Computed values

At the MS2 level, IrNi2Si6 in I4/mmm (remark: doubtful: it includes the strain energy of another functional's geometry) shows an enthalpy of formation of -0.3 eV atom⁻¹.